Calculated properties

Zn5Co2Y in Immm by r2SCAN → ρλ product along the least favorable axis 22.3 ×10⁻¹⁶ Ω m²
InSbSe2 in R-3m by r2SCAN+rVV10 → spectral reflectance R(λ) at 450 nm 62 %, spectral reflectance R(λ) at 550 nm 69 %, spectral reflectance R(λ) at 633 nm 72 %, spectral reflectance R(λ) at 650 nm 72 %